Computed values

| crystal | space group | system | functional | remark | result |
|---|---|---|---|---|---|
| 2H-WTe2 | - | substitutional Ge impurity at the Te site, 1 in 16 | HSE06 hybrid DFT | doubtful: it includes the strain energy of another functional's geometry | energy of substitution 1.8 eV |
| ordered Ga0.5Al0.5As | Pm | neutral Al-site vacancy (site 3 of 3), 48-atom cell | r2SCAN meta-GGA | - | average outward breathing displacement of the defect's nearest neighbours -0.143 Å; max. displacement of host atoms 0.164 Å |
| HfTiN | C2/m | neutral Ti antisite on the Hf site, 36-atom cell | r2SCAN meta-GGA | - | DOS near EF (about ±0.4 eV) 0.637 states/eV per atom |
| BaSrRhGe | R3m | (11-20) face, 4.3 Å film | HSEsol+SOC | doubtful | DOS near EF (about ±0.2 eV) 0.723 states/eV per atom |
| CsCdBr3 | P6_3/mmc | neutral Cd-site vacancy, 30-atom cell | r²SCAN+D3(BJ) | - | total spin moment per cell 1.997 Bohr magnetons; largest local magnetic moment (spin contribution) 0.164 Bohr magnetons |
| Zr3Pt2AuAl3 | P31m | - | r²SCAN+rVV10 | - | DOS near EF (about ±0.4 eV) 0.479 states/eV per atom |
| Na3ScF6 | P21/c | Cd substituting for Sc, 1 in 4 | r2SCAN meta-GGA | - | total spin moment per cell 1 Bohr magnetons; largest local magnetic moment (spin contribution) 0.200 Bohr magnetons |
| CrSi2-type TaGe2 | - | substitutional Ni impurity at the Ge site (site 2 of 2), 16.7% Ni | HSE06 hybrid DFT | - | DOS near EF (about ±0.4 eV) 0.430 states/eV per atom |